compound; case; functional; remark; C_Q (e²qQ/h) of ¹¹⁵In [MHz]
amorphous InGaZnO4; "In atom (bonded to 5 O; 2.90 Å from the defect) at an O vacancy (charge 0; the missing O was bonded to 1 In, 1 Ga and 1 Zn; nearest metals In at 1.8 Å, Zn at 1.9 Å, Ga at 2.3 Å, In at 2.9 Å and In at 3.5 Å)"; LAK on r2SCAN geometries; "such values missed their lab check, which had only other elements; a learned potential made the glass"; 264